Computed values

A surface Ga atom (bonded to 3 O, and to O of the adsorbate; 1.3 Å below the adsorbate-free surface's top heavy atom) beside reacted hexafluoroacetylacetone (enol) (split into C5HF6O2 (on Ga) and H (on O)) on amorphous InGaZnO4 surface with OH at an areal density of 6.9 nm⁻² (coverage 0.86 × 10¹⁴ cm⁻²) was studied in PBEsol ΔSCF on r2SCAN+rVV10 geometries (remark: its lab check passed, but had no case like this; one small patch, and a learned potential made the glass; the surface is metastable, as it has a lower form; its calibration, in a metal, may not carry over; other products may be lower), where its Ga 2p3/2 BE (vs. E_vac of the adsorbate-free surface, one-point calibration to experiment) equals 1122.37 eV.